[DFT (r2SCAN)] Mg at the grain boundary of a Σ3 (112)[11̄0] symmetric tilt bicrystal of fcc Cu, substitutional (Cu replaced), solute loading 3.19 atoms per nm²: minimum Mg-Cu distance = 2.50 Å, Bader charge qB of the Mg impurity = 1.59 e, additional expansion perpendicular to the boundary plane vs. the clean boundary = 0.22 Å